PBEsol ΔSCF on r2SCAN+rVV10 geometries predicts that a surface Hf atom (bonded to 4 O and 2 H, and to Si of the adsorbate; 0.8 Å below the adsorbate-free surface's top heavy atom) beside intact adsorbed Si2H6 on clean m-HfO2(001) (adsorbed at a surface density of 0.95 × 10¹⁴ per cm²) (remark: its lab check passed, but had no case like this; the surface is metastable, as it has a lower form; at best metastable, as a reacted form is lower; a bond of the surface opens; less sure for a transition metal in a compound) has a XPS chemical shift of Hf 4f7/2 from the substrate component of -0.17 eV.